Q: What does r²SCAN give for the thallium ytterbium sulfide TlYbS$_{2}$ (R$\bar{3}$m)?
A: The D(E) averaged from about 0.4 eV below to about 0.4 eV above E$_{F}$ is 0.498 states/eV per atom.

Q: What does r2SCAN+rVV10 give for a Fe-for-Ni substitution (Fe$_{\mathrm{Ni}}$) in nickel cobalt sulfide (I4$_{1}$/amd) (1 out of 4)?
A: The D(E) averaged from about 0.4 eV below to about 0.4 eV above E$_{F}$ is 0.567 states/eV per atom.

Task: estimate the HSE06 result for the zirconium niobium iron arsenide ZrNbFe$_{2}$As$_{2}$ (Pmn2$_{1}$).
Answer: D(E) averaged from about 0.4 eV below to about 0.4 eV above E$_{F}$ 0.442 states/eV per atom

Task: estimate the SCAN+rVV10 result for a neutral H interstitial in Pt3Te8 (R-3) (33-atom cell).
Answer: D(E) averaged from about 0.4 eV below to about 0.4 eV above E$_{F}$ 0.426 states/eV per atom

Q: What does N12 give for an Al-for-Zn substitution (Al$_{\mathrm{Zn}}$) in copper zinc oxide Cu$_{6}$ZnO$_{8}$ (Fm$\bar{3}$m) (1 out of 4)?
A: The D(E) averaged from about 0.4 eV below to about 0.4 eV above E$_{F}$ is 0.465 states/eV per atom.

Task: estimate the HSE06 result for a neutral In vacancy (next to 1 Bi and 5 Te) in In4BiTe3 (I4/mmm) (32-atom cell).
Answer: D(E) averaged from about 0.4 eV below to about 0.4 eV above E$_{F}$ 0.283 states/eV per atom

Q: What does vdW-DF give for an Au-for-Ag substitution (Au$_{\mathrm{Ag}}$) in Ag-Al compound Ag$_{4}$Al (C2/m) (1 out of 24)?
A: The D(E) averaged from about 0.4 eV below to about 0.4 eV above E$_{F}$ is 0.271 states/eV per atom.

Task: estimate the BEEF-vdW result for Zr10ZnCdPb6 (P-31m).
Answer: D(E) averaged from about 0.4 eV below to about 0.4 eV above E$_{F}$ 0.791 states/eV per atom and mixing energy relative to Zr$_{5}$CdPb$_{3}$ and Zr$_{5}$ZnPb$_{3}$ in the P63/mcm structure 3.345 meV per atom

Q: What does HSEsol give for Hf6Re2WPt3 (Cmmm)?
A: The D(E) averaged from about 0.4 eV below to about 0.4 eV above E$_{F}$ is 0.357 states/eV per atom and the mixing energy relative to Hf$_{2}$RePt and Hf$_{2}$WPt in the P4/mmm structure is -1.909 meV per atom.

Q: What does OFR2 give for a neutral Mg vacancy (V$_{\mathrm{Mg}}$) (5-fold site) in Ca-Mg-Rh compound CaMg$_{4}$Rh (Pmma) (24 atoms/cell)?
A: The D(E) averaged from about 0.4 eV below to about 0.4 eV above E$_{F}$ is 0.532 states/eV per atom.

Q: What does r2SCAN+D3(BJ) give for Cl substituting for Te (site 1 of 2) in Sn2S3Te (P1) (1 in 4)?
A: The D(E) averaged from about 0.4 eV below to about 0.4 eV above E$_{F}$ is 0.198 states/eV per atom.

Q: What does r2SCAN+SOC give for PtAg2 (P2/m)?
A: The D(E) averaged from about 0.4 eV below to about 0.4 eV above E$_{F}$ is 0.396 states/eV per atom.

Task: estimate the PBEsol result for the Ta-V-Cr-Co compound TaV$_{3}$Cr$_{2}$Co$_{2}$ (I4mm).
Answer: D(E) averaged from about 0.4 eV below to about 0.4 eV above E$_{F}$ 1.006 states/eV per atom, spin polarization near the Fermi level 14.28 %, shear modulus (VRH average) 70.75 GPa, modulus of elasticity (Hill average) 192.3 GPa, largest on-site spin moment 0.719 μB and mixing energy relative to Ta$_{2}$CrCo and V$_{2}$CrCo in the P4/mmm structure 27.63 meV per atom

Q: What does r²SCAN give for B2 CoGa (Pm-3m)?
A: The D(E) averaged from about 0.4 eV below to about 0.4 eV above E$_{F}$ is 0.578 states/eV per atom.

Task: estimate the PBEsol result for Ru3PtZn (C2/c).
Answer: D(E) averaged from about 0.4 eV below to about 0.4 eV above E$_{F}$ 0.946 states/eV per atom, shear modulus (VRH average) 128.2 GPa, modulus of elasticity (Hill average) 333.6 GPa, highest phonon frequency at q = 0 for the cell used in the calculation 241.4 cm^-1, Hill-averaged Poisson ratio 0.300 and polycrystalline longitudinal elastic wave velocity v$_{l}$ 5.724 km/s

Q: What does r2SCAN+SOC give for a neutral native Nb interstitial (Nb$_{\mathrm{i}}$) in rubidium niobium chloride Rb$_{2}$NbCl$_{6}$ (Fm$\bar{3}$m) (36 atoms/cell)?
A: The D(E) averaged from about 0.4 eV below to about 0.4 eV above E$_{F}$ is 0.723 states/eV per atom.